DFT results

PBE0-D3(BJ)/SMD//B3LYP-D4 run on the aqueous cleavage of the Sb-O bond of Sb(OH)2-OSb(OH)2 (a cluster model of the native oxide of a III-V compound of Sb) by F⁻, 3 further explicit waters, etchant at 1 mol/L, associative path (remark: this method missed its lab check; the change with temperature is unreliable) finished: log10(k_Eyring/s⁻¹) per bond at 80 °C with 1 mol/L etchant = 2.7
ωB97M-V/C-PCM//B3LYP-D4 run on aqueous cleavage of the Hf-O bond of Hf(OH)3-OZr(OH)3 (a cluster model of doped or mixed HfO2) by HF, with 3 extra explicit water molecules and 1 M etchant, route where the new group first attaches to the metal (remark: this method missed its lab check; the change with temperature is unreliable; the metal has fewer neighbors than in many solids, so may react far more easily than its film; the metal may hold too few waters; ωB97M-V's barriers on metals are below measured ones; forms with a further bridge, which can be much lower, were left out) finished: log10(k_Eyring/s⁻¹) per bond at 80 °C with 1 mol/L etchant = -3.3
ωB97M-V/C-PCM//B3LYP-D4 run on aqueous-phase H2O2 oxidation of the Si-Si bond in Si(OH)F-Si on a silicon (100) surface modeled by an edge of a ten-atom silicon cage with H termination, microsolvated by 3 additional H2O, c(etchant) = 1 mol/L, oxidation in multiple steps (remark: this method missed its lab check; the change with temperature is unreliable) finished: log10(k_Eyring/s⁻¹) per bond at 80 °C with 1 mol/L etchant = -0.3
DLPNO-CCSD(T)/CBS//B3LYP-D4 plus ωB97M-V/SMD solvation run on the aqueous cleavage of the Si-N bond of SiF3-NH2 (a cluster model of silicon nitride) by F⁻, 3 further explicit waters, etchant at 1 mol/L, associative path (remark: this method missed its lab check; the change with temperature is unreliable; rough, as its top isn't a saddle; ωB97M-V's Si-N barriers are far below those from measured etch rates) finished: log10(k_Eyring/s⁻¹) per bond at 80 °C with 1 mol/L etchant = 5.2
LC-ωPBE-D3(BJ)/SMD//B3LYP-D4 run on Si–O bond cleavage in Si(OH)3-OSi(OH)3 (a cluster model of SiO2) by NH3 in aqueous solution, 3 additional explicit H₂O, etchant at 1 mol L⁻¹, associative reaction path (remark: this method missed its lab check; the change with temperature is unreliable) finished: log10(k_Eyring/s⁻¹) per bond at 80 °C with 1 mol/L etchant = -3.9
DLPNO-CCSD(T)/CBS//B3LYP-D4 plus ωB97M-V/SMD solvation run on OH⁻-induced Si–C bond scission in SiF3–CH3 (low-k OSG cluster model) in aqueous solution, 1 further explicit water, etchant at 1 mol/L, associative path (remark: this method missed its lab check; the change with temperature is unreliable; with so few waters the separated reactants lie too high, so the etchant seems too reactive) finished: log10(k_Eyring/s⁻¹) per bond at 80 °C with 1 mol/L etchant = -10.1
ωB97M-V/C-PCM//B3LYP-D4 run on the aqueous oxidation of the Si-Ge bond of Si(OH)3-GeH3 (a cluster model of SiGe) by H2O2, 3 further explicit waters, etchant at 1 mol/L, multistep oxidation (remark: this method missed its lab check; the change with temperature is unreliable; ωB97M-V's barriers for Ge and SiGe are far above those from measured etch rates) finished: log10(k_Eyring/s⁻¹) per bond at 80 °C with 1 mol/L etchant = -2.9
LC-ωPBE-D3(BJ)/SMD//B3LYP-D4 run on rupture of the SiF-Si backbond by HF2⁻ in an aqueous medium at a dimer of Si(100) modeled as a Si9 cage with H termination, 3 additional explicit H₂O, etchant at 1 mol L⁻¹, associative reaction path (remark: this method missed its lab check; the change with temperature is unreliable; rough, as its top isn't a saddle; B3LYP-D4 and ωB97M-V disagree, so the saddle may be misplaced) finished: log10(k_Eyring/s⁻¹) per bond at 80 °C with 1 mol/L etchant = -3.6
PBE0-D3(BJ)/SMD//B3LYP-D4 run on the aqueous cleavage of the Ti-N bond of Ti(OH)3-NHTi(OH)3 (a cluster model of the oxidised surface of a nitride of Ti) by NH3, 3 further explicit waters, etchant at 1 mol/L, a path on which the metal first binds the new group (remark: this method missed its lab check; the change with temperature is unreliable; the metal has fewer neighbors than in many solids, so may react far more easily than its film; the metal may hold too few waters; ωB97M-V's barriers on metals are below measured ones; forms with a further bridge, which can be much lower, were left out) finished: log10(k_Eyring/s⁻¹) per bond at 80 °C with 1 mol/L etchant = 6.6
ωB97M-V/C-PCM//B3LYP-D4 run on Ga–N bond cleavage in Ga(OH)2(H2O)-NHGa(OH)2(H2O) (GaN cluster model) by acetic acid in aqueous solution, with 3 extra explicit water molecules and 1 M etchant, route where the new group first attaches to the metal (remark: this method missed its lab check; the change with temperature is unreliable; the metal has fewer neighbors than in many solids, so may react far more easily than its film; the metal may hold too few waters; ωB97M-V's barriers on metals are below measured ones; forms with a further bridge, which can be much lower, were left out) finished: log10(k_Eyring/s⁻¹) per bond at 80 °C with 1 mol/L etchant = 7.2
r2SCAN-D4/SMD//B3LYP-D4 run on aqueous Si–N cleavage of the Si(NHSiH3)3-NH2 cluster model of SiN_x with water as the reactant and HF as the promoter, 3 additional explicit H₂O, etchant at 1 mol L⁻¹, associative reaction path (remark: this method missed its lab check; the change with temperature is unreliable; ωB97M-V's Si-N barriers are far below those from measured etch rates) finished: log10(k_Eyring/s⁻¹) per bond at 80 °C with 1 mol/L etchant = 0.6
LC-ωPBE-D3(BJ)/SMD//B3LYP-D4 run on cleavage of the Ga–O bond in the Ga(OH)2(H2O)–OIn(OH)2(H2O) cluster (a model of In, Ga, Zn or Sn oxide, e.g. IGZO or ITO) by aqueous H3PO4, with 3 extra explicit water molecules and 1 M etchant, route where the new group first attaches to the metal (remark: this method missed its lab check; the change with temperature is unreliable; the metal has fewer neighbors than in many solids, so may react far more easily than its film; the metal may hold too few waters; ωB97M-V's barriers on metals are below measured ones; forms with a further bridge, which can be much lower, were left out) finished: log10(k_Eyring/s⁻¹) per bond at 80 °C with 1 mol/L etchant = 5.4, log10(k_Eyring/s⁻¹) per bond at 160 °C with 1 mol/L etchant = 6.7
r2SCAN-D4/SMD//B3LYP-D4 run on Si–C bond-breaking reaction of Si(CH2SiH3)(OH)2-CH2SiH3 (a cluster modeling SiC or SiCO) with F⁻ in water, 3 additional explicit H₂O, etchant at 1 mol L⁻¹, associative reaction path (remark: this method missed its lab check; the change with temperature is unreliable) finished: log10(k_Eyring/s⁻¹) per bond at 80 °C with 1 mol/L etchant = -8.7
LC-ωPBE-D3(BJ)/SMD//B3LYP-D4 run on Al–Sb bond cleavage in Al(OH)2(H2O)-SbH2 (a cluster model of AlSb) by HF in aqueous solution, with 3 extra explicit water molecules and 1 M etchant, route where the new group first attaches to the metal (remark: this method missed its lab check; the change with temperature is unreliable; the metal has fewer neighbors than in many solids, so may react far more easily than its film; the metal may hold too few waters; ωB97M-V's barriers on metals are below measured ones) finished: log10(k_Eyring/s⁻¹) per bond at 80 °C with 1 mol/L etchant = 7.5
r2SCAN-D4/SMD//B3LYP-D4 run on the aqueous cleavage of the Si-H bond of Si-H on the dimer of a nine-atom cage cut from Si(100) and capped with H (a cluster model of silicon) by HF, 3 further explicit waters, etchant at 1 mol/L, direct path with no adduct (remark: this method missed its lab check; the change with temperature is unreliable) finished: log10(k_Eyring/s⁻¹) per bond at 80 °C with 1 mol/L etchant = -3.8
r2SCAN-D4/SMD//B3LYP-D4 run on cleavage of the Ga–O bond in the Ga(OH)2(H2O)–OZn(OH)(H2O)2 cluster (a model of In, Ga, Zn or Sn oxide, e.g. IGZO or ITO) by aqueous H3PO4, with 3 extra explicit water molecules and 1 M etchant, route where the new group first attaches to the metal (remark: this method missed its lab check; the change with temperature is unreliable; the metal has fewer neighbors than in many solids, so may react far more easily than its film; the metal may hold too few waters; ωB97M-V's barriers on metals are below measured ones; forms with a further bridge, which can be much lower, were left out) finished: log10(k_Eyring/s⁻¹) per bond at 80 °C with 1 mol/L etchant = 6.6, log10(k_Eyring/s⁻¹) per bond at 160 °C with 1 mol/L etchant = 7.8
LC-ωPBE-D3(BJ)/SMD//B3LYP-D4 run on the aqueous cleavage of the Si-O bond of Si(OH)2-O in the ring Si(OH)2O(Si(OH)2O) (a cluster model of strained SiO2) by water, 3 further explicit waters, in pure water, associative path (remark: this method missed its lab check; the change with temperature is unreliable) finished: log10 of the pseudo-first-order Eyring rate constant per bond in s⁻¹ at 80 °C in pure water = 9.5, log10 of the pseudo-first-order Eyring rate constant per bond in s⁻¹ at 160 °C in pure water = 8.7
LC-ωPBE-D3(BJ)/SMD//B3LYP-D4 run on the aqueous oxidation of the Si-Si bond of SiH2(SiH3)-SiH3 (a cluster model of silicon) by H2O2 with HCl, 3 further explicit waters, etchant at 1 mol/L, its parts already together, one-step oxidation (remark: this method missed its lab check; the change with temperature is unreliable) finished: log10 of the per-bond transition state theory rate in s⁻¹ at 80 °C with 1 M preformed etchant complex = -13.0
LC-ωPBE-D3(BJ)/SMD//B3LYP-D4 run on In-N bond-breaking step in wet etching of InN (modeled by the InCl2(H2O)-NH2 cluster) by liquid water, hydrolyzed in pure water, 3 more waters included explicitly (remark: this method missed its lab check; the change with temperature is unreliable; the metal has fewer neighbors than in many solids, so may react far more easily than its film; the metal may hold too few waters; ωB97M-V's barriers on metals are below measured ones) finished: log10 of the pseudo-first-order Eyring rate constant per bond in s⁻¹ at 80 °C in pure water = 3.9, log10 of the pseudo-first-order Eyring rate constant per bond in s⁻¹ at 160 °C in pure water = 4.0
DLPNO-CCSD(T)/CBS//B3LYP-D4 plus ωB97M-V/SMD solvation run on aqueous oxidation of the Si-B bond of Si(OH)3-BH3⁻ (a cluster model of boron-doped silicon) by H2O2, oxidation in a single elementary step, 1 molar etchant, 3 more waters included explicitly (remark: this method missed its lab check; the change with temperature is unreliable; B3LYP-D4 and ωB97M-V disagree, so the saddle may be misplaced) finished: log10(k_Eyring/s⁻¹) per bond at 80 °C with 1 mol/L etchant = -6.6
r2SCAN-D4/SMD//B3LYP-D4 run on neutral Si–N hydrolysis of Si(NH2)2F-NHSiH3 (Si3N4 cluster model) in water, no further explicit waters, etchant at 1 mol/L, associative path (remark: this method missed its lab check; the change with temperature is unreliable; probably overstates the barrier, as another protonated group would leave first; ωB97M-V's Si-N barriers are far below those from measured etch rates) finished: log10 of the pseudo-first-order Eyring rate constant per bond in s⁻¹ at 80 °C in pure water = -2.5, log10 of the pseudo-first-order Eyring rate constant per bond in s⁻¹ at 160 °C in pure water = 0.3
PBE0-D3(BJ)/SMD//B3LYP-D4 run on aqueous cleavage of the Si-O bond of Si(OH)2-O in the ring Si(OH)2O(SiH2O)3 (a cluster model of SiO2) by acid hydrolysis with H3O⁺, 3 additional explicit H₂O, etchant at 1 mol L⁻¹, associative reaction path (remark: this method missed its lab check; the change with temperature is unreliable; probably too high, as the hydronium must stay beside the bond) finished: log10(k_Eyring/s⁻¹) per bond at 80 °C with 1 mol/L etchant = -2.1, log10(k_Eyring/s⁻¹) per bond at 160 °C with 1 mol/L etchant = -1.3
ωB97M-V/C-PCM//B3LYP-D4 run on Si–Ge bond scission in Si(GeH3)(OH)2-GeH3, a molecular model of SiGe, via acidic hydrolysis with H3O⁺ in water, extra explicit H2O: 3, etchant: 1 mol/L, pathway: direct, no adduct (remark: this method missed its lab check; the change with temperature is unreliable; probably too high, as the hydronium must stay beside the bond; ωB97M-V's barriers for Ge and SiGe are far above those from measured etch rates) finished: log10(k_Eyring/s⁻¹) per bond at 80 °C with 1 mol/L etchant = -11.2, log10(k_Eyring/s⁻¹) per bond at 160 °C with 1 mol/L etchant = -8.9
PBE0-D3(BJ)/SMD//B3LYP-D4 run on aqueous Si–N cleavage of the Si(NH2)3-NHSiH3 cluster model of SiN_x with water as the reactant and NH3 as the promoter, 3 additional explicit H₂O, etchant at 1 mol L⁻¹, associative reaction path (remark: this method missed its lab check; the change with temperature is unreliable; ωB97M-V's Si-N barriers are far below those from measured etch rates) finished: log10(k_Eyring/s⁻¹) per bond at 80 °C with 1 mol/L etchant = 2.4